Simulation summary

amorphous indium gallium zinc oxide with an atomic ratio of In:Ga:Zn = 1:2:1, In atom (with a share of the trapped electrons; neighbours O at 2.13, 2.16, 2.16 and 2.58 Å; nearest metal Zn at 2.59 Å; 2.55 Å from the defect) at an O vacancy holding one H (charge -1; as H on metal; the missing O was bonded to 1 In, 1 Ga and 1 Zn; nearest metals Ga at 1.8 Å, Zn at 2.1 Å, In at 2.6 Å, Zn at 3.0 Å and Ga at 3.2 Å) | HSE06 on r2SCAN geometries (remark: such values missed their lab check, which had only other elements; a learned potential made the glass; it may ionize in a larger cell; metals trap two of the electrons, and in HSE06 such forms are almost never as stable as charge +1) | ¹¹⁵In quadrupole coupling C_Q (eQV_zz/h) -313 MHz | electric field gradient asymmetry parameter 0.31
monoclinic HfO2 [P21/c], C on O's site next to a vacancy of O, on the O site with 4 Hf neighbours at a mean 2.20 Å and the O site with 3 Hf neighbours at a mean 2.08 Å, net spin 0 μB at charge 0 and 1 μB at charge -1 | DFT-HSE06 (remark: such barriers missed their lab check, and real ones can be far lower) | electron capture barrier from Marcus theory (initial charge state 0) 0.00 eV
α-AlF3(01-12) at the hexacoordinated surface site, reaction Al(acac)3* → Al vacancy + Al(acac)3(g) at a top Al atom (originally bonded to 6 F), lateral cell area of 1.92 nm² | r2SCAN+rVV10 (remark: not checked against measurements; a state may be metastable; crowded by its periodic images) | energy change on desorption of the etch product 5.01 eV
the gas-phase abstraction Hf(CH3O)4 + CH3 → Hf(CH3O)3(HCHO) + CH4 | ωB97X-D3(BJ) | S(products) − S(reactants) at 298 K and 1 bar 28.3 J/(mol K) | ZPE correction to ΔH_rxn 1.2 kJ mol⁻¹
bare bixbyite Y2O3(111), reaction Y* + TiF4(g) → [1 Ti in Y's place, with 1 F adsorbed]* + YF3(g) at a top Y atom (originally bonded to 5 O), 1.94 nm² cell | ωB97M-V//r2SCAN+rVV10 (remark: not checked against measurements) | reaction energy ΔE of the surface conversion -0.60 eV
OH-terminated α-Al2O3(0001) with terminal and bridging OH densities of 5.1 and 5.1 nm⁻², respectively, C atom (in C6H8N, which has no bond to the surface; bonded to H and 2 C; one of 5 alike) of reacted aniline (turned into C6H8N (with H from the slab, with no bond to the surface)), adsorbed at a surface density of 0.73 × 10¹⁴ per cm² | r2SCAN ΔSCF on r2SCAN+rVV10 geometries (remark: other products may be lower) | BE(C 1s) relative to E_vac of the surface prior to adsorption (single-line experimental calibration) 291.26 eV
hydroxylated α-cristobalite SiO2(101) (single silanols, 4.9 OH/nm²), band of the O-H stretch of weakly hydrogen-bonded OH bonded to In and Si (one mode per cell) at the reacting site before the step In-O-H* + HfCl4 → In-O-HfCl3* + HCl (earlier: InMe3 binds at O-H and loses Me as CH4, then H2O replaces the grafted group's Me with OH, releasing CH4 (twice)), lateral cell size 1.6 nm² | DFT-PBEsol (remark: not checked against measurements) | infrared band strength per cell for out-of-plane polarisation 150 km/mol
monoclinic gallium oxide, Mo substitutional on Ga, charge +2, spin 1/2, on the Ga site with 6 O at a mean 2.00 Å, about Cs symmetry, nucleus: Ga with 4 O at 1.82 to 1.91 Å, 3.52 Å from the atom with the most spin, mean of 2 alike | DFT-HSE06 (remark: the isotropic part lacks core polarization) | ⁶⁹Ga A-tensor eigenvalue of least magnitude 8.17 MHz | gallium-69 hyperfine parameter along the principal axis of second-strongest coupling 8.28 MHz | principal value of A(⁶⁹Ga) with the greatest magnitude 10.6 MHz
Co(0001) surface, no adsorbates or surface termination groups, reaction NMe2* → NMe* + CH3* (ligand's decomposition on a metal; following HNMe2 → NMe2* + H), 0.84 nm² slab cell | transition-state theory on RPBE//r2SCAN+rVV10 (remark: not checked against measurements) | log10 of the rate coefficient for crossing the barrier, in s⁻¹, at 100 °C -4.4 | log10 of the rate coefficient for crossing the barrier, in s⁻¹, at 200 °C -0.6 | log10 of the rate coefficient for crossing the barrier, in s⁻¹, at 300 °C 1.8 | log10 of the rate coefficient for crossing the barrier, in s⁻¹, at 400 °C 3.5
diamond-cubic germanium, substitutional Bi next to substitutional C, at the measured lattice, charge 0, spin 1/2, about C3v symmetry, nucleus: Ge with 4 Ge at 2.45 to 2.46 Å, 5.88 Å from the atom with the most spin, mean of 3 alike | DD-PBE0 on HSE06 geometries (remark: the isotropic part lacks core polarization) | isotropic ⁷³Ge hyperfine constant -9.46 MHz | b(⁷³Ge) (hyperfine tensor with A∥ = a + 2b) -0.35 MHz
MoO2I2* dissociation to MoO2I* + I* on Si/Mo(110) with 10.7 Si atoms/nm², simulation cell of 1.12 nm² in the surface plane | rev-vdW-DF2 (remark: this method missed its lab check on clean surfaces' barriers; no saddle, and the path may rise further; a reactant or product has no intact minimum) | highest energy on the proposed pathway, relative to the vapour-phase reactant -3.26 eV
clean (10-10) surface of AlN, C atom (in C10H24N3W; bonded to N and 3 C; one of 2 alike) of reacted W(NtBu)2(NMe2)2 (split into C10H24N3W (on Al and N) and C2H6N (on Al)), adsorbed at a surface density of 0.59 × 10¹⁴ per cm² | HSE06 ΔSCF on r2SCAN+rVV10 geometries (remark: its lab check passed, but had no case like this; other products may be lower) | BE(C 1s) relative to E_vac of the surface prior to adsorption (single-line experimental calibration) 291.30 eV
amorphous indium-zinc oxide (1:2 In:Zn), O atom (bonded to 2 In and 2 Zn; 3.09 Å from the defect) at an O vacancy (charge +2; the missing O was bonded to 4 Zn; nearest metals Zn at 2.0 Å, Zn at 2.1 Å, Zn at 2.3 Å, Zn at 2.5 Å and Zn at 3.5 Å) | HSE06 on r2SCAN geometries (remark: such values missed their lab check; a learned potential made the glass; includes a lasting rearrangement of the glass) | C_Q (e²qQ/h) of ¹⁷O -2.60 MHz
individual silicon adatom on the surface of monolayer 1T-PtSe2 | DFT-PBEsol (remark: not checked against measurements; the adatom is metastable, as it's lower once it enters or rearranges the surface) | adatom adsorption energy E_ads (gas-phase atom as zero, negative if bound) -3.244 eV
O-doped Σ3 (112)[1-10] symmetric tilt grain boundary of fcc Ir, at interstitial sites, 5.52 atoms nm⁻² of solute | LAK + Landauer transport (remark: the same calculation in r2SCAN missed its lab check on pure metals' clean boundaries; may not be converged) | added area-specific resistance vs. the undoped boundary 0.124 fΩ m² | area-specific resistance 0.727 fΩ m² | mean electron reflectivity 58.9 % | conductance per area from the Landauer formula 0.8096 ×10¹⁵ S/m²
dissociation of adsorbed Si2H6 into 2 adsorbed SiH3 on the Si-terminated NbSi2(10-12) surface precovered with 6.5 Br per nm², simulation cell of 1.53 nm² in the surface plane | optB88-vdW//rev-vdW-DF2 (remark: the same calculation in rev-vdW-DF2 missed its lab check on clean surfaces' barriers; the surface itself rearranges; the layer rearranges into a higher form than its reference, and a lower one may exist; only an estimate, as no saddle converged) | reverse reaction barrier with respect to separately adsorbed products 1.76 eV | saddle-point energy with respect to the gaseous reactant 1.38 eV
reaction Ru(CH3)Cp(CO)2* + O* → Ru(CH3)Cp(CO)* + CO2* on Ru(0001) precovered with 10.1 O per nm², simulation cell of 1.59 nm² in the surface plane | rev-vdW-DF2 (remark: the barrier may be too high, as the path starts above the reactants' lowest state; the barrier may be too low, as DFT didn't follow the whole path; DFT didn't follow the whole path) | Ru-C bond length in the transition state (breaking bond) 2.02 angstrom | C–O distance in the transition state, forming bond 1.92 angstrom | ν_imag of the transition state (magnitude, slab frozen) 115 cm^-1 | net adsorbate charge at the transition state from Bader analysis 0.24 e | ΔE_ZPE‡ for the forward reaction 0.00 eV
reaction TaCp(CO)4(g) + 2 SiH3N(CH3)2(g) → TaSi2(s) + 2 CH3NCH2(g) + 5/2 C2H4(g) + 4 CO(g) + 3/2 H2(g) | ωB97M-V with measured sublimation enthalpies and rev-vdW-DF2's formation energy of the solid (remark: this method missed its lab check) | enthalpy change of the reaction at 298 K 3.10 eV
Cl-terminated Si(100)-(2×1) with 3.4 Cl per nm² replaced by F, one impact of a neutral 25 eV Ar atom, normal incidence, aimed 0.1 Å from the highest Si atom, on a line passing 0.58 Å from an F 1.5 Å above the top and 0.10 Å from an Si at the top, slab at 0 K, depths below the host's highest atom, negative above it | r2SCAN molecular dynamics (remark: one trajectory, not a mean) | kinetic energy (KE) of the bombarding particle after 43.3 fs 3.63 eV | kinetic energy (KE) of the bombarding particle after 63.8 fs 0.93 eV | kinetic energy (KE) of the bombarding particle after 144.5 fs 0.50 eV | kinetic energy (KE) of the bombarding particle after 210.5 fs 0.93 eV | kinetic energy (KE) of the bombarding particle after 240.5 fs 0.93 eV | kinetic energy (KE) of the bombarding particle after 301 fs 0.94 eV
the reaction SiBr* + H* → HBr* + Si* on Si-terminated ZrSi2(021) (axes c < a < b) | optB88-vdW//rev-vdW-DF2 (remark: not checked against measurements) | reaction energy with each species adsorbed separately 1.51 eV
4H-silicon carbide [P63mc, #186], Al substitutional on Si next to a Si-on-C antisite, lowest formation energy configuration for each q | DFT-r2SCAN (remark: the pair may not be bound; not checked against measurements) | (0/−1) thermodynamic transition level above the valence band edge 1.11 eV | ∂(ε(0/-1) − E_VBM)/∂P 10 meV/GPa | pressure coefficient of the (0/-1) transition level relative to the conduction band, as depth below the CBM -7 meV/GPa
homogeneous gas reaction in which WBr5 and AlCl3 swap ligands to yield WBr4Cl and AlBrCl2 | collision-limit rate theory on CCSD(T)//ωB97X-D3(BJ) (remark: not checked against measurements; no saddle was found, and the real rate may be far lower; strong spin-orbit coupling is left out) | log10 of the upper-bound bimolecular rate constant in cm³/(molecule·s) at 100 °C (high-pressure limit) -10.0 | log10 of the upper-bound bimolecular rate constant in cm³/(molecule·s) at 200 °C (high-pressure limit) -9.9 | log10 of the upper-bound bimolecular rate constant in cm³/(molecule·s) at 300 °C (high-pressure limit) -9.8 | log10 of the upper-bound bimolecular rate constant in cm³/(molecule·s) at 400 °C (high-pressure limit) -9.8
amorphous In-Ga-Zn oxide (In:Ga:Zn = 4:1:1), In atom (bonded to 5 O at 2.06 to 2.31 Å) (the lower in coupling of 2 such), defect-free, quenched sample 5 | r2SCAN with semicore states (remark: such values missed their lab check, which had only other elements; a learned potential made the glass) | ¹¹⁵In quadrupole coupling C_Q (eQV_zz/h) -240 MHz
HZO [Pc, #7], Mg substitutional on Hf next to an O vacancy, on the O sublattice with 2 Hf and 1 Zr neighbours, average bond length 2.11 Å, total magnetization 1 μB for q = -1 and 0 μB for q = -2, in a metastable structure at q = -2 | DFT-r2SCAN (remark: such values missed their lab check) | Franck–Condon shift dFC in charge state -1, from the geometry of charge state -2 0.86 eV | HR factor, q = -1, starting at the q = -2 geometry 22 | energy of the effective phonon mode at charge -1, 1D configuration coordinate for the -1/-2 transition 30 meV | Franck–Condon shift dFC in charge state -2, from the geometry of charge state -1 0.72 eV | HR factor, q = -2, starting at the q = -1 geometry 19 | energy of the effective phonon mode at charge -2, 1D configuration coordinate for the -1/-2 transition 28 meV